Computed values

formula & symmetry & system & theory & remark & work function Φ [eV] \\
\hline
AlNi$_{4}$Fe & C2/m & (100)-oriented surface, 3.8 Å slab & DFT-PBEsol & - & 4.56 \\
CrMoW$_{2}$N$_{4}$ & P$\bar{6}$m2 & (11$\bar{2}$0)-oriented surface, 5.6 Å slab & r2SCAN+rVV10 & - & 4.42 \\
La$_{5}$NS$_{4}$ & R$\bar{3}$m & (11$\bar{2}$0)-oriented surface, 6.0 Å slab & DFT-PBEsol & - & 2.35 \\
Cu$_{8}$Ge & I4/mmm & (110)-oriented surface, 10.7 Å slab & DFT (LDA) & - & 4.88 \\
Ga$_{6}$AuRu$_{5}$ & Immm & (001)-oriented surface, 6.4 Å slab & DFT-HSE06 & - & 4.76 \\
GaRhRuTa & I$\bar{4}$m2 & (100)-oriented surface, 10.3 Å slab & TM & - & 4.68 \\
CuSn$_{3}$O$_{4}$ & - & fluorine at the oxygen position (next to 4 Sn) in a sheet, on 1 of 16 sublattice sites & DFT (LDA) & doubtful & 4.71 \\
Au$_{2}$InSb & P$\bar{6}$m2 & (11$\bar{2}$0)-oriented surface, 8.6 Å slab & DFT (LDA) & - & 4.74 \\
MoV$_{2}$Si & Ama2 & (110)-oriented surface, 7.7 Å slab & r2SCAN+D3(BJ) & - & 4.17 \\
Zn$_{6}$TiZr$_{5}$ & Cmmm & (010)-oriented surface, 6.9 Å slab & HSE12 & - & 4.07 \\
CoNbB$_{2}$ & Pnma & (010)-oriented surface, 6.3 Å slab & DFT-PBEsol & - & 4.59 \\
NiLu & - & (010)-cut slab, ~8 Å thick & BEEF-vdW & - & 3.81 \\
AlAu$_{5}$ & - & (10$\bar{1}$0)-cut slab, approximately 13 Å in thickness, {11-20}-oriented in the parent hexagonal frame, silver in place of the outermost gold & DFT-HSE06 & - & 4.18 \\
V$_{2}$TiN & P4/nmm & (100)-oriented surface, 6.0 Å slab & DFT-r2SCAN & - & 3.56 \\
Al$_{5}$CoRh$_{4}$ & P4/mmm & (101)-oriented surface, 11.6 Å slab & DFT (LDA) & - & 3.88 \\
Cr$_{2}$W & - & (001)-cut slab, ~13 Å thick, outermost Cr replaced by Mn & DFT-PBEsol & - & 4.13 \\
Ag4SnSe5 & I4/m & (001) surface, 8.2 Å film & HISS & - & 5.53 \\
Pt$_{2}$Y$_{7}$Se$_{2}$ & Imm2 & (010)-oriented surface, 15.1 Å slab & DFT-PBEsol & - & 3.63 \\
CuBaSi & P4/nmm & (100)-oriented surface, 6.2 Å slab & r2SCAN+SOC & doubtful & 2.16 \\
Pt$_{6}$Rh$_{2}$Ru & C2/m & (100)-oriented surface, 8.2 Å slab & r2SCAN+SOC & - & 5.11 \\
BiMnO$_{4}$ & I4$_{1}$/amd & (110)-oriented surface, 10.2 Å slab & r2SCAN+rVV10 & - & 5.96 \\
NiRh$_{4}$ & Immm & (001)-oriented surface, 6.6 Å slab & MS0 & doubtful & 4.86 \\
ZrHf$_{3}$S$_{4}$Te$_{4}$ & Pm & ultrathin sheet, 1L & rev-vdW-DF2 & - & 5.11 \\
ZnNiTi$_{4}$ & P4/mmm & (110)-oriented surface, 8.4 Å slab & DFT-PBEsol & - & 4.07 \\